A Ga atom (bonded to 4 O; 3.96 Å from the defect) at interstitial H (charge +1; as a hydroxyl; nearest metals In at 2.7 Å, In at 2.7 Å, Ga at 2.9 Å, In at 3.6 Å and Ga at 4.0 Å) in amorphous InGaZnO4 of low density (5.53 g/cm³) was studied in LAK on r²SCAN geometries (remark: such values missed their lab check; a learned potential made the glass; the sign means little, as η is near 1), where its ⁷¹Ga C_Q equals 18.1 MHz. A Ga atom (bonded to 5 O; 3.34 Å from the defect) at an O vacancy holding one H (charge +1; as H on metal; the missing O was bonded to 3 Ga; nearest metals Ga at 1.7 Å, Ga at 1.9 Å, Ga at 2.1 Å, Ga at 3.3 Å and Ga at 3.4 Å) in a-Ga2O3 was studied in LAK on r²SCAN geometries (remark: such values missed their lab check; a learned potential made the glass), where its ⁷¹Ga C_Q equals 13.4 MHz.